Formula, Space group, System, Theory, Result, experiment
elpasolite Cs2NaLaCl6, Fm-3m, -, r2SCAN+rVV10, crystal density 3.28 g/cc; energy relative to competing phases 17 meV per atom; cohesive energy 4.01 eV/atom, "Cs2NaLaCl6 (elpasolite, Fm-3m): density 3.26 g/cm³ (single crystal, Ce-doped)"
Ra2PdH4, P-3m1, -, r2SCAN, V/N 20 Å³/atom, -
SbTeI, P3m1, -, r2SCAN+rVV10, static dielectric constant 36, -
InGaSe₂, R3m, -, r2SCAN+rVV10, calculated energy gap of a single layer in vacuum 2.05 eV, -
NaTa(BO3)2, R-3, "gap: G0W0, wavelength: 589, thickness: 500", "r2SCAN with independent particles and G0W0's gap, at long wavelengths", zero-frequency IPA refractive index n(0) 1.74; zero-frequency birefringence at the independent-particle level 0.103, -
Cu₂Bi₂Te, P3̄m1, -, r2SCAN, V/N 28 Å³/atom, -
PbWO3(TeO3), Cm, -, HSE06, calculated band-gap energy 3.4 eV, -
MgCd₂TeO₆, P2₁/c, -, r2SCAN, highest hole effective mass in any crystal direction 5.21 m0; splitting between the top two valence bands at the VBM 0.16 eV; minimum CB to CB+1 separation ΔE_min around the CBM 2.40 eV; minimum energy spacing between the highest and second-highest valence bands near the band edge 0.02 eV; magnitude of the exchange splitting of the conduction band edge 0.00 eV; magnitude of the exchange splitting of the valence band edge 0.00 eV, -